Computed values

crystal	space group	method	result
Bi2Mg2Ca3Te2	R-3m	r²SCAN	formation energy -1.2 eV atom⁻¹
diffused junction in Ge (N_Ga = 1×10²⁰ cm⁻³ in a 30 nm starting layer, substrate N_P = 1×10¹⁷ cm⁻³, T_anneal = 700 °C, t_anneal = 26 s)	-	r2SCAN solubilities by mass action, with pair-diffusion equations	surface concentration of electrically active dopant 10.0 10¹⁹ cm⁻³
AcAg	Pm-3m	r²SCAN	calculated density 9.00 g/cm3; atomisation energy per atom 3.47 eV atom⁻¹; density of states at the Fermi level 0.544 per eV per atom
Tl2NaF4	C2/m	HSE06	calculated energy gap 3.7 eV